L10 FePt | r2SCAN+D4 | longitudinal elastic wave velocity 4.79 km/s | transverse speed of sound 2.47 km/s | T_Debye 339 K; vs expt.: FePt (L1_0, P4/mmm): Debye temperature = 340 K (correlated Debye model)
Heusler Ru2HfSn (Fm-3m) | r2SCAN | volume per atom 16 Å³/atom